DFT results

1. LiCdBO3 [P-1, triclinic]: DFT (r2SCAN) formation energy from the elements -2.15 eV/atom
2. Ba2ZrTiS6 [R-3m, rhombohedral]: r2SCAN + SOC (remark: The undoped crystal's own electrons and holes change the coefficient by 10 μV/K or more up to 10¹⁸ per cm³ at 300 K, up to 10¹⁹ at 600 K and up to 10²⁰ at 900 K, and the second set's often at heavier doping and lower temperature too. Those values, of which some even have their sign reversed, hang on the gap, and on giving electrons and holes the same relaxation time. r2SCAN usually makes a gap too narrow. HSE06 gives these bands a gap of 0.64 eV) Seebeck coefficient S of the undoped material at 300 K -140 μV K⁻¹, Seebeck coefficient S of the undoped material at 600 K -82 μV K⁻¹, Seebeck coefficient S of the undoped material at 900 K -57 μV K⁻¹
3. ZrSnF6 [P2/c]: r2SCAN and r2SCAN+rVV10 ωLO,max 590 1/cm
4. BeZnSn2As4 [I-4, tetragonal], conduction-band electrons: HSE06 + SOC thermoelectric power (TEP) at 600 K with doping of 1e+18 per cubic centimetre -465 μV K⁻¹, thermoelectric power (TEP) at 600 K with doping of 1e+19 per cubic centimetre -283 μV K⁻¹, thermoelectric power (TEP) at 600 K with doping of 1e+20 per cubic centimetre -147 μV K⁻¹, thermoelectric power (TEP) at 600 K with doping of 1e+21 per cubic centimetre -87 μV K⁻¹
5. Ni3(PO4)2·8H2O [C2/m]: r2SCAN+U+rVV10 single-axis rms displacement u_rms (Ni, 0 K) 0.041 Å, single-axis rms displacement u_rms (H, 0 K) 0.131 Å, single-axis rms displacement u_rms (P, 0 K) 0.040 Å, single-axis rms displacement u_rms (O, 0 K) 0.061 Å
6. K2AgAs [Cmcm, orthorhombic]: r2SCAN + SOC intrinsic Seebeck coefficient along the a axis at 900 K -750 μV K⁻¹, intrinsic b-axis thermopower at 900 K -480 μV K⁻¹, intrinsic Seebeck coefficient along the c axis at 900 K -773 μV K⁻¹
7. Ba2InAlTe5 [Cmc21]: r2SCAN+rVV10 mean on-site force constant Φii of Ba 61 N/m, mean on-site force constant Φii of In 77 N/m, mean on-site force constant Φii of Al 125 N/m, mean on-site force constant Φii of Te 78 N/m
8. CaPO3F·2H2O [P-1, triclinic]: r2SCAN+rVV10 average frequency weighted by the Ca partial VDOS 224 1/cm, average frequency weighted by the H partial VDOS 1686 1/cm, average frequency weighted by the P partial VDOS 641 1/cm, average frequency weighted by the O partial VDOS 455 1/cm, average frequency weighted by the F partial VDOS 338 1/cm
9. LaCuOTe [P4/nmm, tetragonal], holes: r2SCAN + SOC maximum power factor divided by relaxation time at 600 K with a Seebeck coefficient magnitude of at least 100 μV/K 13 ×10¹⁰ W/(m K² s)
10. HfZrGa [Fmmm]: DFT (r2SCAN) nearest-neighbour Ga–Ga distance 2.69 Å, distance between the nearest hafnium and gallium atoms 2.84 Å, nearest-neighbour Zr–Zr distance 2.84 Å
11. double perovskite Ba2MgUO6, conduction-band electrons: HSE06 + SOC (remark: The electrons are so heavy that they may hop rather than move in bands, which the calculation assumes) thermoelectric power (TEP) at 300 K with doping of 1e+18 per cubic centimetre -821 μV K⁻¹, thermoelectric power (TEP) at 300 K with doping of 1e+19 per cubic centimetre -623 μV K⁻¹, thermoelectric power (TEP) at 300 K with doping of 1e+20 per cubic centimetre -424 μV K⁻¹, thermoelectric power (TEP) at 300 K with doping of 1e+21 per cubic centimetre -220 μV K⁻¹
12. Mg6CdZnO8 [P4/mmm, tetragonal], conduction-band electrons: r2SCAN + SOC max. power factor/τ (T = 300 K) 2.3 ×10¹⁰ W/(m K² s), max. power factor/τ (T = 600 K) 6.3 ×10¹⁰ W/(m K² s), max. power factor/τ (T = 900 K) 11 ×10¹⁰ W/(m K² s)